{"formula": "trigonal InGaAsSb", "sg": "P3m1", "xc": "GGA-PBEsol", "density of electronic states g(E) within roughly 0.4 eV on either side of the Fermi level [states/eV per atom]": 0.138}
{"formula": "hexagonal TaNbCP", "sg": "P-6m2", "xc": "GGA-PBE", "density of electronic states g(E) within roughly 0.4 eV on either side of the Fermi level [states/eV per atom]": 0.468, "excess enthalpy over a mechanical mixture of P-6m2 TaNbC2 and P-6m2 TaNbP2 [meV/atom]": 341.6}
{"formula": "tetragonal TiMoC", "sg": "I-4m2", "case": "nitrogen substitutional on carbon (next to 2 Mo and 4 Ti), 25% N", "xc": "r²SCAN", "density of electronic states g(E) within roughly 0.4 eV on either side of the Fermi level [states/eV per atom]": 0.632}
{"formula": "hexagonal Ni3Sn", "xc": "GGA-PBEsol", "density of electronic states g(E) within roughly 0.4 eV on either side of the Fermi level [states/eV per atom]": 0.746}